DFT results

## amorphous Hf59La41 oxynitride with 29% N
r2SCAN+rVV10 results
remark: a learned potential made the glass
vibrational specific heat (harmonic, T = 500 K): 0.313 J g⁻¹ K⁻¹
vibrational specific heat (harmonic, T = 600 K): 0.322 J g⁻¹ K⁻¹

## glassy Ge$_{13}$Se$_{55}$Te$_{32}$
r2SCAN+rVV10 results
remark: a learned potential made the glass
vibrational specific heat (harmonic, T = 500 K): 0.262 J g⁻¹ K⁻¹
vibrational specific heat (harmonic, T = 600 K): 0.263 J g⁻¹ K⁻¹

## glassy Al$_2$O$_3$-MgO-SiO$_2$-B$_2$O$_3$ (34 mol% MgO, 24.1 mol% SiO$_2$ and 3.5 mol% B$_2$O$_3$, balance Al$_2$O$_3$)
r2SCAN+rVV10 results
remark: a learned potential made the glass
vibrational specific heat (harmonic, T = 500 K): 1.03 J g⁻¹ K⁻¹
vibrational specific heat (harmonic, T = 600 K): 1.09 J g⁻¹ K⁻¹

## glassy Ge$_{21}$Se$_{79}$
r2SCAN+rVV10 results
remark: a learned potential made the glass
vibrational specific heat (harmonic, T = 500 K): 0.315 J g⁻¹ K⁻¹
vibrational specific heat (harmonic, T = 600 K): 0.317 J g⁻¹ K⁻¹